1. NbRu (P4/mmm), at 12 GPa: PET-OMat-S (machine-learned potential) (remark: without LO-TO splitting) highest phonon wavenumber at q = 0 (without LO–TO splitting) 181 1/cm
2. TiSiC2 (P63mc), -3% biaxial strain in the (0001) plane: PBEsol (remark: without LO-TO splitting) highest phonon wavenumber at q = 0 (without LO–TO splitting) 817 1/cm
3. ordered Rb0.5Li0.5TaO3 (No. 155): SevenNet-l3i5 (machine-learned potential) (remark: without LO-TO splitting) highest phonon wavenumber at q = 0 (without LO–TO splitting) 884 1/cm
4. Sc3LaB (scandium lanthanum boride) (No. 221), fixed Sc3LaN cell: LDA (remark: without LO-TO splitting) highest phonon wavenumber at q = 0 (without LO–TO splitting) 543 1/cm
5. ZrNbO4 (zirconium niobium oxide) (No. 11): SevenNet-l3i5 (machine-learned potential) (remark: without LO-TO splitting) highest phonon wavenumber at q = 0 (without LO–TO splitting) 617 1/cm
6. Pt-Ir-Ni-Al compound PtIrNiAl (No. 160): SevenNet-l3i5 (machine-learned potential) (remark: without LO-TO splitting) highest phonon wavenumber at q = 0 (without LO–TO splitting) 380 1/cm
7. WC-type tungsten mononitride, fixed WC cell: PBEsol (remark: without LO-TO splitting) highest phonon wavenumber at q = 0 (without LO–TO splitting) 470 1/cm
8. Cu2SnPd (P-6m2): PET-OMat-S (machine-learned potential) (remark: without LO-TO splitting) highest phonon wavenumber at q = 0 (without LO–TO splitting) 261 1/cm
9. B2 CoGa (Pm-3m): LDA (remark: without LO-TO splitting) highest phonon wavenumber at q = 0 (without LO–TO splitting) 249 1/cm
10. cubic perovskite caesium cadmium fluoride (No. 221), +3.6% shear deformation between [001] and [110]: PBE (remark: without LO-TO splitting) highest phonon wavenumber at q = 0 (without LO–TO splitting) 338 1/cm
11. ordered ZnS0.5Te0.5 (No. 156), biaxial ε_∥ = -0.75%, (11-20) plane: LDA (remark: without LO-TO splitting) highest phonon wavenumber at q = 0 (without LO–TO splitting) 318 1/cm
12. ordered Cd0.5Zn0.5Ga2O4 (No. 216): MACE-MPA-0 (machine-learned potential) (remark: without LO-TO splitting) highest phonon wavenumber at q = 0 (without LO–TO splitting) 701 1/cm
13. Al1 Ga5 N5 Sb1 (No. 156): PET-OMat-S (machine-learned potential) (remark: without LO-TO splitting) highest phonon wavenumber at q = 0 (without LO–TO splitting) 736 1/cm
14. ZnPb3O4 (zinc lead oxide) (No. 107): r²SCAN+rVV10 (remark: without LO-TO splitting) highest phonon wavenumber at q = 0 (without LO–TO splitting) 549 1/cm
15. lanthanum hexaboride (No. 221): PBEsol (remark: without LO-TO splitting) highest phonon wavenumber at q = 0 (without LO–TO splitting) 1294 1/cm; vs experiment: highest zone-centre phonon 1258 cm⁻¹ (single crystal, A1g mode, highest of the Raman-active modes, Raman scattering)
16. Se1 Te2 Zn3 (No. 156): PBE (remark: without LO-TO splitting) highest phonon wavenumber at q = 0 (without LO–TO splitting) 207 1/cm